{"formula": "orthorhombic Ti₂IrCo₂Al", "sg": "Amm2", "xc": "PBEsol", "volume per atom [A^3/atom]": 13}